DFT results

- dissociation of TaH₃* into TaH₂* and H* on N-terminated ε-TaN(101̄1): rev-vdW-DF2 r(Ta···H) of the scissile bond in the transition structure 2.75 Å, ν‡ (magnitude of the imaginary frequency, fixed slab) 551 cm⁻¹, Q_ads^TS (Bader, net) -0.01 e, ZPE difference between transition state and initial state -0.05 eV